First-principles data

crystal  symmetry  case  theory  result  observed
CdCu2O3  P3m1, #156  -  SevenNet-l3i5 (machine-learned potential)  Voigt–Reuss–Hill shear modulus 11.42 GPa; Hill-averaged Young's modulus 33.12 GPa; elastic tensor component C11 145.8 GPa; elastic tensor component C12 115.0 GPa; elastic tensor component C13 84.47 GPa; elastic tensor component C33 141.3 GPa  -
SnGeSi  Pmm2, #25  +1.5% uniaxial strain along [001], other dimensions held  DFT-PBE  density of electronic states g(E) within roughly 0.4 eV on either side of the Fermi level 0.096 states/eV per atom  -
ordered Si1.5Ge1.5N4  Pm, #6  +2.25% biaxial strain in the (010) plane  DFT-PBEsol  maximum first-shell bond length around silicon 1.793 Å; out-of-plane strain normal to (010) -0.923 %  -
magnetite (Fe3O4)  Fd-3m  -  DFT-PBEsol  density of electronic states g(E) within roughly 0.4 eV on either side of the Fermi level 0.497 states/eV per atom; electron spin polarization in an energy window around E_F -65.22 %; largest single-site spin moment (m_max) 3.480 μ_B  ordered moment = 3.82 μB (for Fe, A site, polarized neutron diffraction)